First-principles data

Ca2IrGaO6 (space group C2/m), +1.5% biaxial strain in the (010) plane
functional: r2SCAN meta-GGA
density of states within about 0.2 eV of the Fermi level: 0.376 states/eV per atom
spin polarisation near the Fermi level: -97.09 %
largest spin moment on one atom: 1.115 μB
energy relative to the unstrained cell: 4.751 meV/atom
mean in-plane stress, positive in tension: 4.668 GPa